Computed values

We ran r2SCAN+rVV10 on CrSbS$_{3}$ (chromium antimony trisulfide) [Pnma, #62] (temperature: 600 K) and found that its median mean free path of heat-carrying phonons is 7.6 nm, its median group velocity of heat-carrying phonons is 2.2 km s⁻¹ and its median lifetime of heat-carrying phonons is 4.0 ps. When chromium(III) vanadate-III (temperature: 600 K) is calculated with r2SCAN+U, the median mean free path of heat-carrying phonons is 28 nm, the median group velocity of heat-carrying phonons is 3.6 km s⁻¹ and the median lifetime of heat-carrying phonons is 7.0 ps.